## homogeneous gas reaction Al(C₂H₅)₃ + H → Al(CH₃CH)(C₂H₅)₂ + H₂ (abstraction by H)
ωB97X-D3(BJ) results
first product's Hirshfeld charge on aluminum: 0.53 e
interatomic distance for the second product's new H-H bond: 0.76 Å
Mayer bond order (MBO) of the H–H bond formed in the second product: 1.00